MgCuSb (Pnma), Sn_Sb center, 1 in 16 / r²SCAN / substitution energy: 0.47 eV